## La3AuZn2 (P4/mmm), (110) surface, 7.9 Å film
HSE06 results
remark: doubtful
DOS within ~0.2 eV of EF: 0.861 states/eV per atom

## orthorhombic TiRhZn (Cmcm, no. 63)
BLYP results
DOS within ~0.4 eV of EF: 0.626 states/eV per atom

## tetragonal Al3NP2 (P-4m2, no. 115), neutral P-on-Al antisite defect (P_Al) (site 2 of 3), 48-atom cell, from the pure elements
PBEsol results
formation energy E_f: 2.21 eV

## cubic TiPtCu4 (F-43m, no. 216), Hf atom occupying a Ti lattice site (Hf_Ti), 1 in 4
rev-vdW-DF2 results
remark: doubtful: it includes the strain energy of another functional's geometry
ΔE_sub: -0.77 eV

## tetragonal La2Pt3InSi4 (P-4m2, no. 115)
HSE06 results
DOS within ~0.4 eV of EF: 0.258 states/eV per atom

## cubic ScHfPtPd (F-43m, no. 216), neutral Pt vacancy (V_Pt), 32-atom cell, from the pure elements
r2SCAN+SOC results
remark: doubtful: it includes the strain energy of another functional's geometry
formation energy E_f: 3.25 eV

## NbPd6Cu (P4/mmm)
HSE06 results
DOS within ~0.4 eV of EF: 0.497 states/eV per atom

## tetragonal Sr2Sc2Bi2S (I4/mmm, no. 139), (100) face, 7.3 Å film
LDA results
DOS within ~0.2 eV of EF: 0.839 states/eV per atom

## tetragonal Ag3CuIn8 (P422, no. 89), neutral Ag vacancy (V_Ag) (site 3 of 3), 24-atom cell
r2SCAN+SOC results
DOS within ~0.4 eV of EF: 0.387 states/eV per atom

## orthorhombic Au3Cu13 (Amm2, no. 38), Ag atom occupying an Au lattice site (Ag_Au) (next to 2 Au and 10 Cu), 1 in 6
LDA results
DOS within ~0.4 eV of EF: 0.291 states/eV per atom

## Ag2Ga2Te3Se (Fmm2)
AM05 results
heat of formation: -0.23 eV/atom

## rhombohedral Fe2Co3Ni2 (R3m, no. 160)
EAM (force field) results
elastic stiffness c44: 48.16 GPa
Voigt-Reuss-Hill Poisson ratio ν_VRH: 0.343
longitudinal wave velocity of the polycrystalline aggregate: 5.190 km s⁻¹
transverse sound velocity vt of the polycrystalline aggregate: 2.537 km s⁻¹
Debye temperature derived from elastic moduli: 379.6 K